First-principles data

CaNiN (P42/mmc), r2SCAN-relaxed structure by PBEsol + Boltzmann transport with a constant relaxation time (remark: the same calculation in r2SCAN missed its lab check on Hall coefficients for a constant mean free path; a component's sign depends on the scattering that is assumed; so anisotropic that a polycrystal's value can lie far from the mean; numerically unsure, as it hardly conducts in one direction) → ordinary weak-field Hall coefficient at 295 K (negative if electron-like) (field along a) 4.19 ×10⁻¹⁰ m³/C, ordinary weak-field Hall coefficient at 295 K (negative if electron-like) (field along c) 0.116 ×10⁻¹⁰ m³/C, ordinary weak-field Hall coefficient at 295 K (negative if electron-like) (averaged over directions) 2.83 ×10⁻¹⁰ m³/C
LaNiIn4 (Cmcm), after r2SCAN structural relaxation, unit cell with a < c < b by PBEsol + Boltzmann transport with a constant relaxation time (remark: the same calculation in r2SCAN missed its lab check on Hall coefficients for a constant mean free path; a component's sign depends on the scattering that is assumed) → ordinary weak-field Hall coefficient at 295 K (negative if electron-like) (field along a) 1.34 ×10⁻¹⁰ m³/C, ordinary weak-field Hall coefficient at 295 K (negative if electron-like) (field along b) 2.28 ×10⁻¹⁰ m³/C, ordinary weak-field Hall coefficient at 295 K (negative if electron-like) (field along c) 1.95 ×10⁻¹⁰ m³/C, ordinary weak-field Hall coefficient at 295 K (negative if electron-like) (averaged over directions) 1.86 ×10⁻¹⁰ m³/C
NiPdSi (P-62m), r2SCAN-relaxed structure by r²SCAN + Boltzmann transport with a constant relaxation time (remark: this method missed its lab check on Hall coefficients for a constant mean free path; the mean Hall coefficient's sign depends on the scattering that is assumed) → ordinary weak-field Hall coefficient at 295 K (negative if electron-like) (field along a) 3.21 ×10⁻¹⁰ m³/C, ordinary weak-field Hall coefficient at 295 K (negative if electron-like) (field along c) -9.89 ×10⁻¹⁰ m³/C, ordinary weak-field Hall coefficient at 295 K (negative if electron-like) (averaged over directions) -1.16 ×10⁻¹⁰ m³/C
PdAl2 (Fm-3m), r2SCAN-relaxed structure by r²SCAN + spin-orbit coupling + Boltzmann transport with a constant relaxation time (remark: the same calculation in r2SCAN missed its lab check on Hall coefficients for a constant mean free path) → ordinary weak-field Hall coefficient at 295 K (negative if electron-like) 0.727 ×10⁻¹⁰ m³/C
Li2AgAl (F-43m), r2SCAN-relaxed structure by r²SCAN + spin-orbit coupling + Boltzmann transport with a constant relaxation time (remark: the same calculation in r2SCAN missed its lab check on Hall coefficients for a constant mean free path) → ordinary weak-field Hall coefficient at 295 K (negative if electron-like) 0.737 ×10⁻¹⁰ m³/C
Al5Mo (R-3c), r2SCAN structure by r²SCAN + spin-orbit coupling + Boltzmann transport with a constant mean free path (remark: the same calculation in r2SCAN missed its lab check) → ordinary weak-field Hall coefficient at 295 K (negative if electron-like) (field along a) -3.80 ×10⁻¹⁰ m³/C, ordinary weak-field Hall coefficient at 295 K (negative if electron-like) (field along c) -3.64 ×10⁻¹⁰ m³/C, ordinary weak-field Hall coefficient at 295 K (negative if electron-like) (averaged over directions) -3.75 ×10⁻¹⁰ m³/C
PtSbS (P213), r2SCAN-relaxed structure by LAK + Boltzmann transport with a constant relaxation time (remark: the same calculation in r2SCAN missed its lab check on Hall coefficients for a constant mean free path; the mean Hall coefficient's sign depends on the scattering that is assumed) → ordinary weak-field Hall coefficient at 295 K (negative if electron-like) -11.3 ×10⁻¹⁰ m³/C
LaRhIn5 (P4/mmm), r2SCAN-relaxed structure by HSE06 + Boltzmann transport with a constant relaxation time (remark: the same calculation in r2SCAN missed its lab check on Hall coefficients for a constant mean free path) → ordinary weak-field Hall coefficient at 295 K (negative if electron-like) (field along a) 2.54 ×10⁻¹⁰ m³/C, ordinary weak-field Hall coefficient at 295 K (negative if electron-like) (field along c) -3.08 ×10⁻¹⁰ m³/C, ordinary weak-field Hall coefficient at 295 K (negative if electron-like) (averaged over directions) 0.665 ×10⁻¹⁰ m³/C